Crystal  Space group  System  Theory  Result
Cu2Al2TeS3  C2, #5  N-on-S substitution (N_S), 2b site (0, 0.77, 0.5), under growth conditions most favorable to the defect  r2SCAN with HSE06 band edges  formation energy with Fermi level at valence band top (charge 0) 2.94 eV; formation energy with Fermi level at valence band top (charge -1) 3.05 eV
α-zinc diphosphide  P43212, #96  O-on-P substitution (O_P), Wyckoff position 8b at (0.01, 0.02, 0.37)  r2SCAN with HSE06 band edges  transition level above valence band (+1/0) 0.99 eV; transition level below conduction band (+1/0) 1.16 eV; transition level above valence band (0/-1) 1.31 eV; transition level below conduction band (0/-1) 0.83 eV
CsAuTe(012) surface  Pmma, #51  Te-terminated, with Cs beneath  r2SCAN+rVV10  theoretical gap at face 1.28 eV
ZnHfN2  P3m1  (0001) surface, ending in half a plane of Zn over N  r²SCAN  mean surface energy 2.22 J/m²; mean tensile surface stress averaged over directions 0.4 N/m
Cu2ZnSnSeS3  P1, #1  S-on-Se antisite defect (S_Se), defect formation energy minimized over growth conditions  r2SCAN with HSE06 band edges  formation energy with Fermi level at valence band top (charge 0) -0.03 eV; formation energy with Fermi level at valence band top (charge -1) 1.80 eV
La5B2N6(311) surface  C2/m, #12  LaB-terminated, with N beneath  r²SCAN  outer atoms move out from slab middle (B) -0.23 Å; outer atoms move out from slab middle (La) -0.16 Å
RbYS2  R-3m, #166  interstitial H atom (H_i)  HSE06  transition level above valence band (+1/-1) 2.18 eV; transition level below conduction band (+1/-1) 1.08 eV
Sr2MnMoO6  P21/c  (10-1) surface, ending in O over O and O, from the bulk band edges  r2SCAN+U  electron affinity 3.80 eV
BaLa2FeS5  I4/mcm  (112) surface, ending in half a plane of Fe2S2 over S  r²SCAN  surface energy 0.60 J/m2
Ba2SiSe4(001) surface  P21/m, #11  Ba-terminated, with Se beneath  r2SCAN+rVV10  surface energy 0.47 J/m2
Ti5TaC5  C2/m  (001) surface, ending in TiC over C  r²SCAN  work function 3.81 eV
TbCr4Al8  I4/mmm  (110) surface, ending in 2 Cr over 2 Al  r²SCAN  work function 4.09 eV